compound; case; theory; remark; result
SiH3OC(CH3)(CHC(CH3)(O)) adsorbate on Rh(211); -; rev-vdW-DF2; "this method missed its lab check; a lower, chelated state may have been missed"; "E_ads (negative if bound) -2.39 eV; energy of formation from CH4(g), H2O(g), SiH4(g) and H2(g) 2.76 eV"
RuCp2 adsorbed on chlorinated rutile TiO2(110), with 2.6 terminal Cl and 2.6 bridging Cl per nm²; molecular adsorption, coverage 0.87 nm⁻²; r2SCAN+rVV10; "not checked against measurements; the gap nearly closes, so it's sensitive to the cell and method; depends on the slab's thickness"; adsorption energy E_ads (negative = exothermic) -0.94 eV
Mo(C6H6)2 adsorbed on the Mo(110) surface precovered with 1.7 × 10^14 C6H6/cm²; 1.75 nm² surface supercell; RPBE//rev-vdW-DF2; the same calculation in rev-vdW-DF2 missed its lab check on clean surfaces; "E_ads (negative if bound) 0.80 eV; change in adsorbate binding energy from the clean surface (positive = weakened, negative = strengthened) 0.97 eV"
MoF6 adsorbate on 4H-SiC(0001) with a complete Si–OH termination layer; molecular adsorption, coverage 1.02 nm⁻²; HSE06-D3//r2SCAN+rVV10; "not checked against measurements; the program warned about an electronic state; the gap nearly closes, so it's sensitive to the cell and method; an idealized termination"; adsorption energy E_ads (negative = exothermic) -0.28 eV
SiPh(OMe)3 adsorbed on bare Cu(111); molecular adsorption, coverage 0.67 nm⁻²; r2SCAN+rVV10; this method missed its lab check; adsorption energy E_ads (negative = exothermic) -1.49 eV
SiH2 adsorbed on α-cristobalite SiO2(101) with 4.9 single silanols per nm²; coverage 0.61 per nm², intact; rev-vdW-DF2//r2SCAN+rVV10; "the same calculation in r2SCAN+rVV10 missed its lab check; at best metastable, as a reacted form is lower in r2SCAN+rVV10"; adsorption energy E_ads (negative = exothermic) -1.12 eV
Si2H6 on wurtzite-type ZnO(10-10) bearing 3.0 singly coordinated OH, 3.0 bridging OH and 3.0 molecular H2O per nm²; molecular adsorption, coverage 0.75 nm⁻²; ωB97M-V//r2SCAN+rVV10; not checked against measurements; adsorption energy E_ads (negative = exothermic) -0.50 eV
MeSH adsorbed on bare Si(100), with buckled dimers (p(2×2)); molecular adsorption, coverage 0.85 nm⁻²; RPBE-D3//r2SCAN+rVV10; "the same calculation in r2SCAN+rVV10 missed its lab check; at best metastable, as a reacted form is lower in r2SCAN+rVV10"; adsorption energy E_ads (negative = exothermic) -1.12 eV
cyclo[CH2CH2CH2CH2CH2] adsorbed on Hf/N-terminated HfN(100); -; optB88-vdW//rev-vdW-DF2; "the same calculation in rev-vdW-DF2 missed its lab check; the program warned about an electronic state"; "E_ads (negative if bound) -0.60 eV; formation energy w.r.t. CH4(g) + H2(g) 2.88 eV"
ZrCl4 adsorption complex on hydroxylated m-HfO2(-111) (2.3 terminal OH/nm², 2.3 bridging OH/nm², 2.3 H2O/nm²); molecular adsorption, coverage 0.76 nm⁻²; RPBE-D3//r2SCAN+rVV10; "not checked against measurements; a bond of the surface opens"; adsorption energy E_ads (negative = exothermic) -1.94 eV
iPrOH adsorbed on Si0.5Ge0.5(100), with OH on each dimer's Si and H on its Ge, on alternate sides of the row; molecular adsorption, coverage 0.82 nm⁻²; rev-vdW-DF2//r2SCAN+rVV10; "not checked against measurements; one random arrangement of the alloy"; adsorption energy E_ads (negative = exothermic) -0.75 eV
TaCl5 on unpassivated NiSi(010) in Pnma notation (short axis = b); molecular adsorption, coverage 0.89 nm⁻²; r2SCAN+rVV10; "not checked against measurements; the thin slab distorts; the surface is metastable, as it has a lower form; at best metastable, as a reacted form is lower in r2SCAN+rVV10"; adsorption energy E_ads (negative = exothermic) -2.35 eV
AlMe2Cl adsorbed on GaN(0001), with H on three in four of the top Ga atoms; molecular adsorption, coverage 0.95 nm⁻²; r2SCAN+rVV10; "not checked against measurements; the slab has an unscreened polarization field; counts from the monomer, though the vapour can be largely dimers; a bond of the surface opens"; adsorption energy E_ads (negative = exothermic) -1.94 eV
HN(CH3)2(ads) on Si-terminated TiSi2(111), C54 phase; -; rev-vdW-DF2; this method missed its lab check; "E_ads (negative if bound) -0.97 eV; E_f [CH4(g)/NH3(g)/H2(g) reference] 0.92 eV"
pyridine adsorbed on bare monoclinic WO3(001); molecular adsorption, coverage 0.92 nm⁻²; HSE06-D3//r2SCAN+rVV10; -; adsorption energy E_ads (negative = exothermic) -1.44 eV
1,3-dimethylimidazol-2-ylidene adsorbed on TiN(111), with a full layer of NH in the places of the next N; molecular adsorption, coverage 1.08 nm⁻²; r2SCAN+rVV10; "not checked against measurements; an idealized termination"; adsorption energy E_ads (negative = exothermic) -0.64 eV
adsorbed C2H2 on Sc–Si-terminated ScSi(010) (lattice constants ordered c < a < b); -; rev-vdW-DF2; "this method missed its lab check; the program warned about an electronic state"; "E_ads (negative if bound) -2.10 eV; formation energy w.r.t. CH4(g) + H2(g) 2.41 eV"
ZrCp(NMe2)3 adsorbed on a free monolayer of MoS2; molecular adsorption, coverage 0.72 nm⁻²; rev-vdW-DF2//r2SCAN+rVV10; not checked against measurements; adsorption energy E_ads (negative = exothermic) -0.73 eV
NO on Ru(0001); -; r2SCAN+rVV10//rev-vdW-DF2; the same calculation in rev-vdW-DF2 missed its lab check; "E_ads (negative if bound) -2.90 eV; E_f [NH3(g)/H2O(g)/H2(g) reference] 1.56 eV"
MeCHO adsorbed on Co(0001), with a full layer of H in fcc hollows; coverage 1.19 per nm², intact; rev-vdW-DF2; "not checked against measurements; at best metastable, as a reacted form is lower in r2SCAN+rVV10"; adsorption energy E_ads (negative = exothermic) -0.25 eV
W(NtBu)2(NMe2)2 adsorbed on amorphous InGaZnO4 with 6.9 OH per nm²; coverage 0.43 per nm², intact; r2SCAN+rVV10; "not checked against measurements; partly dissociated, with a bond stretched by over 18%; one small patch, and a learned potential made the glass; the surface is metastable, as it has a lower form; a bond of the surface opens"; adsorption energy E_ads (negative = exothermic) -2.20 eV
adsorbed SiCl4 on the hydroxylated (001) surface of monoclinic ZrO2, with 7.5 bridging OH groups per nm²; molecular adsorption, coverage 0.93 nm⁻²; RPBE-D3//r2SCAN+rVV10; not checked against measurements; adsorption energy E_ads (negative = exothermic) -1.04 eV
TiCl4 adsorbed on bare TiC(100); coverage 0.82 per nm², intact; vdW-DF2; the same calculation in r2SCAN+rVV10 missed its lab check; adsorption energy E_ads (negative = exothermic) -2.25 eV
HCOOH on the Ge(100)-(2×1):H surface, one H on every dimer atom; molecular adsorption, coverage 0.78 nm⁻²; rev-vdW-DF2//r2SCAN+rVV10; not checked against measurements; adsorption energy E_ads (negative = exothermic) -0.29 eV